{"compound": "AlCl3* + CuI* -> AlCl3I* + Cu* on Al-terminated θ-CuAl2 (001)", "method": "harmonic transition-state theory on optB88-vdW//rev-vdW-DF2", "remark": "the same calculation in rev-vdW-DF2 missed its lab check on barriers", "log₁₀(k1/s⁻¹), forward step, per site with θ = 1 for each adsorbed reactant, T = 200 °C": 3.8, "log₁₀(k1/s⁻¹), forward step, per site with θ = 1 for each adsorbed reactant, T = 300 °C": 5.3, "log₁₀(k1/s⁻¹), forward step, per site with θ = 1 for each adsorbed reactant, T = 400 °C": 6.3}
{"compound": "melt-quenched amorphous InGaZnO4 (quench rate 3 K/ps)", "system": "O atom (bonded to 2 Ga and 1 Zn; 3.19 Å from the defect) at an O vacancy (charge 0; the missing O was bonded to 1 In, 1 Ga and 2 Zn; nearest metals Ga at 1.6 Å, Zn at 1.9 Å, Zn at 2.5 Å, In at 2.5 Å and Ga at 3.5 Å)", "method": "r²SCAN", "remark": "not checked against measurements; a learned potential made the glass; with the core hole its sign may differ", "initial-state chemical shift of the O 1s binding energy from its mean in the defect-free film [eV]": -0.42, "initial-state chemical shift of the O 1s XPS binding energy from the same atom's defect-free value [eV]": -0.27}
{"compound": "regular Al-O bond near the a-Al2O3/a-InGaZnO4 interface", "system": "0.8 Å into the amorphous Al2O3 from interface 2, total charge 0, reaction: Al-O + H2 → Al-H + H-O", "method": "HSE06", "remark": "one path at one site in one model; the end is hardly a minimum; not checked against measurements", "activation energy of the reverse reaction [eV]": 0.03, "EFS − EIS [eV]": 0.54}
{"compound": "SiH2OH* dissociation into SiH2* and OH* on W(110)", "method": "harmonic transition-state theory on optB88-vdW//rev-vdW-DF2", "remark": "the same calculation in rev-vdW-DF2 missed its lab check on barriers", "base-10 logarithm of the forward reaction rate constant in s⁻¹ at 200 °C": 6.4, "base-10 logarithm of the forward reaction rate constant in s⁻¹ at 300 °C": 7.5, "base-10 logarithm of the forward reaction rate constant in s⁻¹ at 400 °C": 8.2, "log10 of the reverse reaction rate per site in s⁻¹ at unit coverages and 300 °C": 5.6}
{"compound": "hydroxyl-covered (0001) face of alpha-Al2O3 bearing 15.3 bridged OH groups per square nanometre", "system": "Hf atom (in HfI3; bonded to 3 I, and to 3 O of the surface) of the adsorbed product of the step O-H* + HfI4 → O-HfI3* + HI, coverage 0.73 per nm²", "method": "PBEsol ΔSCF on r2SCAN+rVV10 geometries", "remark": "not checked against measurements; the product may have lower forms; less sure for a transition metal in a compound", "ΔBE(Hf 4f7/2) vs. gas-phase HfI4 (reference Hf bonded to 4 I) [eV]": -2.48}
{"compound": "the reaction SiIOC(CH3)(CHC(CH3)(O))* → acac* + SiI* on Ru/Si-terminated CsCl-type RuSi(110)", "system": "acac: acetylacetonate", "method": "harmonic transition-state theory on r2SCAN+rVV10//rev-vdW-DF2", "remark": "the same calculation in rev-vdW-DF2 missed its lab check on barriers", "base-10 logarithm of the forward reaction rate constant in s⁻¹ at 200 °C": 3.9, "base-10 logarithm of the forward reaction rate constant in s⁻¹ at 300 °C": 5.3, "base-10 logarithm of the forward reaction rate constant in s⁻¹ at 400 °C": 6.2, "log10 of the reverse reaction rate per site in s⁻¹ at unit coverages and 300 °C": 10.8}
{"compound": "Se at the Σ9 (221)[1-10] symmetric tilt grain boundary in fcc Cu", "system": "substituting on the most open Cu site, one solute atom per 0.77 nm²", "method": "r²SCAN", "remark": "this method missed its lab check", "segregation energy from substitutional solution in bulk copper (negative when the solute is bound) [eV]": -0.48}
{"compound": "aqueous Si(OSiH3)F2-OSiH3 + HF reaction (Si–O cleavage, SiO2 cluster model)", "system": "no further explicit waters, etchant at 1 mol/L, associative path", "method": "PBE0-D3(BJ)/SMD//B3LYP-D4", "remark": "this method missed its lab check", "relative Gibbs energy of the pre-reactive complex (25 °C, separated reactants as zero) [kJ mol⁻¹]": 26.5, "free energy of TS1 (Si–F formation with H transfer) relative to the isolated reactants at 25 °C [kJ mol⁻¹]": 109.3, "relative Gibbs energy of the intermediate adduct (25 °C, separated reactants taken as zero) [kJ mol⁻¹]": 29.8, "ΔG of TS2 vs. separated reactants (Si–O cleavage, 25 °C) [kJ mol⁻¹]": 30.6, "product-complex free energy at 25 °C, referenced to the free reactants [kJ mol⁻¹]": 14.6}
{"compound": "the gas-phase dissociative electron attachment e⁻ + OSiMe3 → SiMe3⁻ + O", "system": "parent molecule: trimethylsiloxyl radical", "method": "B2GP-PLYP-D3(BJ)//ωB97X-D3(BJ)", "remark": "not checked against measurements", "thermodynamic threshold (T = 0 K) [eV]": 4.08}
{"compound": "Cl-covered Si(001)-2×1 with rebonded SB steps", "system": "reaction GeH4(g) + Cl* → GeH3* + HCl(g) (exchange with a surface group; the two bonds swap partners) at a surface Si atom that is rebonded to a step, 4.73 nm² cell", "method": "transition-state theory on RPBE//r2SCAN+rVV10", "remark": "not checked against measurements", "log10 of the reaction rate per free site in s⁻¹ from the gas at 1 Torr and 400 °C": -14.5, "log10 of the reaction rate per free site in s⁻¹ from the gas at 1 Torr and 600 °C": -10.3, "log10 of the reaction rate per free site in s⁻¹ from the gas at 1 Torr and 800 °C": -7.7, "log10 of the reaction rate per free site in s⁻¹ from the gas at 1 Torr and 1000 °C": -5.8}
{"compound": "a-Ta2O5 slab with 4.7 surface OH per nm²", "system": "reaction O-H* + Ru(tmm)(CO)3 → O-Ru(CO)3(tmm·H)* (Ru(tmm)(CO)3 = tricarbonyl(trimethylenemethane)ruthenium) at a full inhibitor layer of butanethiol (bound by BuSH + OH* → C4H9S* + H2O; 3.1 per nm²), less one molecule per cell,, 1.27 nm² cell", "method": "optB88-vdW//r2SCAN+rVV10", "remark": "not checked against measurements; an unconfirmed saddle; one patch of a glass that a learned potential made; the slab has a lower form", "ΔE‡ relative to the separated reactants [eV]": -0.26, "reaction barrier from the adsorbed state [eV]": 0.99, "ETS(inhibited) − ETS(uninhibited), each at its best site [eV]": -0.33}
{"compound": "4H-SiC", "space_group": "P63mc", "system": "Mo on Si's site, on the quasi-cubic site of Si, net spin 1 μB at charge +1 and 2 μB at charge 0", "method": "DD-r2SCAN", "(+/0) defect level above the top of the valence band [eV]": 1.24, "(+/0) defect level below the bottom of the conduction band [eV]": 2.26}
{"compound": "α-cristobalite SiO2(101) with 4.9 single silanols per nm²", "system": "N atom (in C16H42N4Zr; bonded to 2 C and Zr; one of 2 alike) of reacted Zr(NEt2)4 (turned into C16H42N4Zr (with H2 from the slab, on O)), coverage 0.61 per nm²", "method": "r2SCAN+rVV10", "remark": "other products may be lower", "N-C bond length (min) [Å]": 1.45, "longest N–C bond length [Å]": 1.46, "N–Zr bond length [Å]": 2.02, "perpendicular height above the outermost heavy atom of the adsorbate-free substrate [Å]": 2.1}
{"compound": "a-SiOₓ (x = 1.5, Si44O66 model)", "system": "reaction Si-Si + HF → Si-F + H-Si of one molecule with one Si-Si bond, at one 2.34 Å bond picked as typical, with the attacked Si bonded to 2 O and 2 Si, and the leaving Si to 4 Si at angles of 96°, 97° and 104° to the bond", "method": "rev-vdW-DF2 on r2SCAN+rVV10 geometries", "remark": "the same calculation in r2SCAN+rVV10 missed its lab check on reaction energies; the glass is a bond-switching model", "net reaction energy E_rxn (reference: molecule in vacuum and empty glass matrix, negative values favorable) [eV]": -0.60}
{"compound": "neutral B atom interacting with a neutral Xe atom in vacuum", "system": "lowest electronic state found, relative to the separate atoms", "method": "scalar-relativistic PBE0", "remark": "not checked against measurements", "interaction energy at a separation of 0.15 Å [eV]": 8897.8, "interaction energy at a separation of 0.2 Å [eV]": 5201.0, "interaction energy at a separation of 0.25 Å [eV]": 3247.6, "interaction energy at a separation of 0.3 Å [eV]": 2144.8, "interaction energy at a separation of 0.35 Å [eV]": 1494.9, "interaction energy at a separation of 0.4 Å [eV]": 1087.3}
{"compound": "interstitial C near the interface of SiO2 on 4H-SiC(11-20)", "system": "6.4 Å into the 4H-SiC from interface 1, bonded to 1 C + 2 Si at charge +2, bonded to 1 C + 3 Si at charge -2", "method": "r²SCAN", "remark": "one site in one model; the same calculation in HSE06 missed its lab check", "effective U for charge state +1 [eV]": 0.62, "effective U for charge state 0 [eV]": 0.90, "effective U for charge state -1 [eV]": 0.28}